| crystal | symmetry | case | theory | remark | interstitial Ar–vacancy binding energy without zero-point correction (positive = attractive) [eV] | energy released when the vacancy captures an interstitial Ar atom (positive if exothermic, with r²SCAN zero-point correction) [eV] |
|---|---|---|---|---|---|---|
| pentatitanium trisilicide | P6_3/mcm, No. 193 | bound Ar–vacancy pair, with the vacancy on the Si site,, Ar in 8-fold Ti coordination | PBEsol on rescaled r2SCAN geometries | not checked against measurements | 0.82 | 0.83 |